r²SCAN+rVV10 predicts that Ag2SbTe3 (P-3m1) has a width of the hyperbolic range of photon energy of 0.00 eV, a chroma C* of 7, a lightness L* of 83, a redness a* of -2, a yellowness b* of -7 and a least plasma energy over polarisations of 4.59 eV.
r²SCAN+D3 gives Ca3TeBr4 (P-3m1) a net moment of 0.0 μB per atom.